Q: What does r2SCAN+rVV10 give for a surface Ge atom (bonded to 3 Ge, and to Hf of the adsorbate; 0.2 Å below the adsorbate-free surface's top heavy atom; one of 2 alike) beside the adsorbed product of the step Hf(NEtMe)4 → Hf(NEtMe)3* + NEtMe* on bare Ge(100), with buckled dimers (p(2×2)) (coverage 0.78 per nm²) (remark: the product may have lower forms)?
A: The d_min(Ge–Ge) is 2.48 Å, the length of the longest germanium–germanium bond is 2.55 Å and the germanium–hafnium bond distance to the adsorbate is 2.88 Å.